{"formula": "Ni2Al3", "sg": "P-3m1", "case": "La migration by the vacancy mechanism, on Ni's site, paired with a vacancy of Ni", "xc": "r²SCAN", "μ(La) at the transition state [Bohr magnetons]": 0, "V_rel (saddle point) [Å^3]": 16.4, "shortest La–Ni separation in the transition-state geometry [angstrom]": 2.62, "shortest La–Al separation in the transition-state geometry [angstrom]": 3.15}
{"formula": "Ta2AlC", "sg": "P63/mmc", "case": "La_Al", "xc": "r²SCAN", "local magnetic moment on La [Bohr magnetons]": 0, "relaxation volume ΔV_rel [Å^3]": 15.2, "d_min(La-Ta) [angstrom]": 2.93, "d_min(La-Al) [angstrom]": 3.12}